DFT results

| Compound | Symmetry | System | Functional | Remark | Result | experimental value |
|---|---|---|---|---|---|---|
| Cd5STe4 | R3m | - | hybrid DFT (HSE06) | - | volume per atom 33.2 Å3/atom | - |
| orthorhombic La2Al3C | Imm2 | - | AM05 | - | average DOS within approximately ±0.2 eV of the Fermi level 0.521 states/eV per atom | - |
| rhombohedral Mg3ZnS2Te2 | R3m | - | hybrid DFT (HSE06) | - | computed band-gap energy 2.30 eV | - |
| trigonal MgTlBiCl6 | P312 | (11-20) biaxial strain, ε = +2.4% | DFT (r2SCAN) | - | ΔE vs. the undeformed cell 2.285 meV per atom; direction-averaged in-plane stress σip (positive for tension) 0.497 GPa | - |
| Au3PS4 | I-42m | - | DFT-PBEsol | - | enthalpy of formation 0.02 eV atom⁻¹ | - |
| zincblende magnesium selenide | F-43m | - | mTASK | - | computed band-gap energy 5.74 eV | band gap 4.05 eV (zinc blende, 300 K) |
| trigonal Ge3SSeTe4 | P3m1 | in the Hf3SSeTe4 lattice | r2SCAN+rVV10 | doubtful: this method may have relaxed the cell to another structure than the given one; without LO-TO splitting | highest-frequency Γ mode without LO–TO splitting 261 cm-1 | - |
| rhombohedral NiCoO2 | R-3m | - | AM05 | - | average DOS within approximately ±0.2 eV of the Fermi level 0.592 states/eV per atom; average vF 2.018 10⁵ m/s | - |